Computed values

- CoAgSnGe2 [I4/mmm]: DFT (r2SCAN) (remark: the magnetic order is undecided) magnetic moment per atom 0.00 μ_B/atom
- WMn3Al4Si4 [C2]: DFT (r2SCAN) magnetic moment per atom 0.08 μ_B/atom
- ordered Cs0.875Li0.125Si [Pa-3]: DFT (r2SCAN) magnetic moment per atom 0.00 μ_B/atom
- Fe7OsPt8 [I4/mmm]: DFT (r2SCAN) magnetic moment per atom 1.58 μ_B/atom